First-principles data

Q: What does r²SCAN give for an O atom (bonded to 3 In and 1 Zn; 3.79 Å from the defect) at interstitial H (charge +1; as a hydroxyl; nearest metals In at 2.4 Å, In at 2.5 Å, In at 2.6 Å, Ga at 3.1 Å and In at 3.1 Å) in amorphous In-Ga-Zn oxide (In:Ga:Zn = 3:1:1) (remark: not checked against measurements; a learned potential made the glass; without the cell's charged background, about 0.2 eV higher per unit of positive charge; with the core hole its sign may differ)?
A: The O 1s binding energy shift in the initial-state approximation, relative to the O mean in the pristine film is -0.18 eV and the initial-state oxygen 1s core-electron binding energy minus that of the same atom without the defect is 0.14 eV.

Task: estimate the r²SCAN result for an O atom (bonded to 2 Ga and 2 Zn; 3.24 Å from the defect) at an O vacancy (charge 0; the missing O was bonded to 2 Ga and 1 Zn; nearest metals Zn at 1.4 Å, Ga at 1.6 Å, Ga at 2.6 Å, Ga at 3.2 Å and Zn at 3.5 Å) in InGaZnO4 quenched into the amorphous state at 3 K ps⁻¹ (remark: not checked against measurements; a learned potential made the glass; with the core hole its sign may differ).
Answer: O 1s binding energy shift in the initial-state approximation, relative to the O mean in the pristine film 0.49 eV and initial-state oxygen 1s core-electron binding energy minus that of the same atom without the defect -0.44 eV

Task: estimate the GGA-PBEsol result for interstitial F in 3C-SiC in F-43m (charge -1).
Answer: F self-force constant (same in all directions) 14.0 eV/Å²

Q: What does a collision-limit estimate on r2SCAN-D4//PBE0-D3(BJ) give for the gas-phase reaction Cr(CO)5(N2) → Cr(CO)5 + N2 (remark: not checked against measurements)?
A: The upper bound on log10(k∞/s⁻¹) at 200 °C is 6.7, the upper bound on log10(k∞/s⁻¹) at 300 °C is 8.6 and the upper bound on log10(k∞/s⁻¹) at 400 °C is 9.9.